Simulation summary

Compound & Functional & Length of the new indium–oxygen bond in the first reaction product [Å] & In–O Mayer bond order in the first product (new bond) & Hirshfeld charge of In in the first product [e] & Length of the new hydrogen–chlorine bond in the second reaction product [Å] & MBO(H–Cl) for the new bond in the second product \\
\hline
gas-phase conversion of InCl3 to In(OOH)Cl2 via protonolysis by H2O2 with release of HCl & ωB97X-D3(BJ) & 2.02 & 1.03 & 0.70 & 1.28 & 0.99 \\